6H-silicon carbide in P6_3mc, no. 186, started as P63mc (form 2)
functional: PBE
remark: doubtful: it includes the strain energy of another functional's geometry
total energy with respect to the P3m1 structure: -540.3 meV per atom